Formula & Space group & Case & Functional & Result \\
\hline
PbFCl-type lanthanum oxychloride & - & +3% biaxial strain in (001), no Poisson relaxation & PBE & average nearest-neighbour interatomic distance 2.700 Å; shortest bond length from O to its first coordination sphere 2.428 Å; d_max from O to its first coordination shell 2.428 Å \\
trigonal Cu6SeS5 & No. 156 & applied [0001]–[1-100] shear of +4.5% & PBEsol & average nearest-neighbour interatomic distance 2.214 Å; shortest bond length from S to its first coordination sphere 2.109 Å; d_max from S to its first coordination shell 2.350 Å \\
ordered Sn0.5Ge0.5Se2 & - & nanosheet, -1.2% in-plane biaxial strain & PBEsol & average nearest-neighbour interatomic distance 2.578 Å; thickness excluding van der Waals radii 3.151 Å; shortest bond length from Ge to its first coordination sphere 2.552 Å; d_max from Ge to its first coordination shell 2.573 Å \\
Pb2TiSnO6 & I4mm & +2% uniaxial strain along [100], other dimensions held & PBEsol & average nearest-neighbour interatomic distance 2.084 Å; shortest bond length from Ti to its first coordination sphere 1.873 Å; d_max from Ti to its first coordination shell 2.044 Å \\
orthorhombic InSc2N3 & No. 71 & +2.4% biaxial strain in (001), no Poisson relaxation & PBEsol & average nearest-neighbour interatomic distance 2.258 Å; shortest bond length from N to its first coordination sphere 2.230 Å; d_max from N to its first coordination shell 2.356 Å \\
tetragonal Al2SrTe4 & No. 97 & in the unit cell of BaAl2Te4 & PBEsol & average nearest-neighbour interatomic distance 2.774 Å; mean bond length between the Sr site and its 8 nearest neighbours 3.547 Å \\
rhombohedral NiRh & No. 166 & in the unit cell of CoNi & PBEsol & average nearest-neighbour interatomic distance 2.443 Å; mean bond length between the Rh site and its 12 nearest neighbours 2.449 Å \\
rhombohedral PbCdSTe & No. 160 & in the unit cell of CdSnSTe & r2SCAN & average nearest-neighbour interatomic distance 2.891 Å; mean bond length between the Pb site and its 6 nearest neighbours 3.080 Å \\